{"formula": "CaCuPt₂O₆", "sg": "Cmmm, #65", "case": "start: r²SCAN+U", "xc": "G0W0 from r2SCAN+U", "r²SCAN+U-based G₀W₀ fundamental band gap [eV]": 1.84, "spin-conserving Eg^dir (G0W0/r²SCAN+U) [eV]": 2.13, "CBM exchange splitting (G0W0, r²SCAN+U starting point) [eV]": 0.00, "spin splitting ΔE_VBM (G₀W₀/r²SCAN+U) [eV]": 0.00}